Simulation summary

1. Hf2GaSb3 [P-4m2, no. 115], r2SCAN structure: r²SCAN mean Fermi velocity 7.20 ×10⁵ m/s
2. beta-MgPd3, r2SCAN structure: r²SCAN mean Fermi velocity 6.18 ×10⁵ m/s